When Ge3Si4C3 [Cm] (+1% biaxial strain in the (100) plane) is calculated with GFN1-xTB (tight binding), the strain energy per atom is 2.017 meV per atom and the mean in-plane normal stress in the tension-positive convention is 2.157 GPa.
When Sb4Te4Se3S [P1] (-3% uniaxial strain along [010], other dimensions held) is calculated with PBEsol, the strain energy per atom is 3.121 meV per atom and the uniaxial tensile stress (negative in compression) is -1.046 GPa.
We ran MACE-MPA-0 (machine-learned potential) on palmierite-type Sr3V2O8 (uniaxial strain ε = -1.5% along [1-100]) and found that its strain energy per atom is 0.776 meV per atom and its uniaxial tensile stress (negative in compression) is -1.144 GPa.
We ran PBEsol on Ca2CdPBi [No. 36] (ε = -2.25% along [100], all other strain components zero) and found that its strain energy per atom is 4.592 meV per atom and its uniaxial tensile stress (negative in compression) is -2.376 GPa.
We ran PET-OMAD-S (machine-learned potential) on MgAg2SiTe4 [No. 121] (uniaxial strain ε = -1.5% along [110]) and found that its strain energy per atom is 0.878 meV per atom and its uniaxial tensile stress (negative in compression) is -0.575 GPa.
When hexagonal-diamond Ge ((11-20) biaxial strain, ε = +3%) is calculated with rSCAN, the strain energy per atom is 20.91 meV per atom and the mean in-plane normal stress in the tension-positive convention is 4.572 GPa.
We ran PET-OMat-S (machine-learned potential) on SC16 GaAs ((001) biaxial strain, ε = +2.4%) and found that its strain energy per atom is 9.138 meV per atom and its mean in-plane normal stress in the tension-positive convention is 2.718 GPa.
When AuAg4CuSn4 [Pm] (+1% biaxial strain in the (001) plane) is calculated with PBEsol, the strain energy per atom is 0.847 meV per atom and the mean in-plane normal stress in the tension-positive convention is 0.793 GPa.
We ran PET-OMAD-S (machine-learned potential) on ordered Hg0.25Cd0.75S0.875Se0.125 [No. 156] ((11-20) biaxial strain, ε = +1%) and found that its strain energy per atom is 1.157 meV per atom and its mean in-plane normal stress in the tension-positive convention is 0.753 GPa.
We ran r²SCAN on Sr3HfTiO7 [No. 107] ((110) biaxial strain, ε = +0.75%) and found that its strain energy per atom is 1.275 meV per atom and its mean in-plane normal stress in the tension-positive convention is 2.139 GPa.
When rock-salt ZnO (uniaxial strain ε = +1.5% along [001]) is calculated with PBEsol, the strain energy per atom is 0.714 meV per atom and the uniaxial tensile stress (negative in compression) is 2.013 GPa.
When Zr3GeO8 [No. 121] (uniaxial strain ε = +1.6% along [001]) is calculated with PET-OMAD-S (machine-learned potential), the strain energy per atom is 2.317 meV per atom and the uniaxial tensile stress (negative in compression) is 4.192 GPa.